MgLiH3(11-20) (space group R3c, No. 161), 9.9 Å slab | revPBE | electron affinity (EA): 2.16 eV
MgSiO3, (100) film, about 10 Å thick (on the ordered crystal's own axes) | PBE | electron affinity (EA): 3.24 eV
Ba5P4(100) (space group Pnma, No. 62), 8.3 Å slab | PBEsol | electron affinity (EA): 1.56 eV
Al2NP (space group R3m), (11-20) surface, 3.4 Å film | PBEsol+D3(BJ) | electron affinity (EA): 3.27 eV
ordered Ge0.5Si0.5O2(100) (space group P-421m, No. 113), 8.7 Å slab | r2SCAN | electron affinity (EA): 5.39 eV
CO2 (space group P3121), (0001) surface, 6.1 Å film | r2SCAN | electron affinity (EA): 3.95 eV
Zn2MgO3(11-20) (space group P3m1, No. 156), 8.0 Å slab | PBE | electron affinity (EA): 3.83 eV
β-LiAsSe2(010), 13.5 Å slab | PBE | electron affinity (EA): 4.53 eV
Mo2ZrO8 (space group P-3m1, No. 164), ultrathin sheet, 1-layer | LDA | electron affinity (EA): 5.85 eV
monoclinic WNiO4(001), 9.8 Å slab | PBEsol | electron affinity (EA): 5.95 eV
SnSi3 (space group Pmma), (100) surface, 6.0 Å film, hydrogen-capped | PBE | electron affinity (EA): 3.73 eV
Ti2InN3 (space group P-3m1), (10-10) surface, 5.3 Å film | PBEsol | electron affinity (EA): 4.67 eV
fergusonite NbLaO4(010) (space group C2/c, No. 15), 11.4 Å slab | PBE | electron affinity (EA): 2.98 eV
wurtzite HgTe(10-10) (space group P63mc, No. 186), 4.0 Å slab | PBEsol+D3 | electron affinity (EA): 3.50 eV [expt.: HgTe (F-43m): electron affinity = 5.5 eV]
monoclinic AlGaO3 (space group C2/m), (100) surface, 15.7 Å film | revPBE | electron affinity (EA): 4.16 eV
β-Si3N4(0001), 7.3 Å slab | HSE06@PBE | electron affinity (EA): 3.34 eV [expt.: Si3N4 (amorphous): electron affinity = 2.1 eV]
Ba2OS(11-20) (space group P3m1, No. 156), 6.9 Å slab | PBE | electron affinity (EA): 1.73 eV
WMoO4 (space group Cm), sheet, 1 layer | LDA | electron affinity (EA): 5.77 eV
HgSnCO (space group R3m), (11-20) surface, 7.2 Å film | PBE | electron affinity (EA): 4.67 eV
ordered Sc0.75Al0.25N(010) (space group C2/m, No. 12), 4.6 Å slab | r2SCAN | electron affinity (EA): 3.02 eV
InAuTe2(11-20) (space group P3m1, No. 156), 4.5 Å slab | LDA | electron affinity (EA): 3.88 eV
monoclinic HfO2(001) (space group P21/c, No. 14), 10.3 Å slab | PBEsol | electron affinity (EA): 3.45 eV [expt.: HfO2 (phase not stated): electron affinity = 2.5 eV]
AlLiO2(001) (space group P41212, No. 92), 6.3 Å slab | PW91 | electron affinity (EA): 2.54 eV
In2CO(11-20) (space group R3m, No. 160), 3.7 Å slab | PBE | electron affinity (EA): 4.58 eV
rock-salt CsCl(110) (space group Fm-3m, No. 225), 9.7 Å slab | MS2 | electron affinity (EA): 0.84 eV
Cs3BrI2(100) (space group Cmmm, No. 65), 9.4 Å slab | PBEsol | electron affinity (EA): 1.49 eV
HgMn2S3(100) (space group Imm2, No. 44), 8.1 Å slab | PBE | electron affinity (EA): 4.54 eV
SrC2-I(110), 5.8 Å slab | HSE06@PBE | electron affinity (EA): 2.27 eV
ScZnInO4 (space group R3m), (11-20) surface, 8.6 Å film | PBE | electron affinity (EA): 3.61 eV
Zr3Se2S4, ultrathin sheet | PBE | electron affinity (EA): 5.23 eV
GeSi5 (space group Imm2), (010) surface, 11.6 Å film, hydrogen-capped | r2SCAN | electron affinity (EA): 3.55 eV
SnSi2Ge3 (space group I-4m2), (100) surface, 6.1 Å film, hydrogen-capped | HSE06 | electron affinity (EA): 3.14 eV